Calculations on the reaction Ru(chd)(CO)3 → Ru(chd)(CO)2* + CO (Ru(chd)(CO)3 = tricarbonyl(1,3-cyclohexadiene)ruthenium) at a full inhibitor layer of acetic acid (bound by AcOH + NH2* → C2H3O2* + NH3; 4.3 per nm²), less one molecule per cell, on NH2/NH-terminated amorphous Si3N4 (4.3 NH2/nm², 4.3 NH/nm²) (1.16 nm² supercell, gas pressure 10 Pa) with transition-state theory on r2SCAN+rVV10 (remark: not checked against measurements; an unconfirmed saddle; its edge-sharing tetrahedra may be unusually reactive; one patch of a glass that a learned potential made; the slab has a lower form; with estimated vibrations) yield a k_B T² d ln k/dT for the reaction from the adsorbed state at 250 °C of 1.67 eV, a log10 of the prefactor of the reaction from the adsorbed state in s⁻¹ at 250 °C of 13.8, a log10 k_fwd (k_fwd in s⁻¹, adsorbed reactant) at 250 °C of -2.3, a log10 of the back-reaction rate constant in s⁻¹ at 250 °C of 7.7 and a decadic logarithm of the reaction probability per incident molecule at 250 °C of -13.7.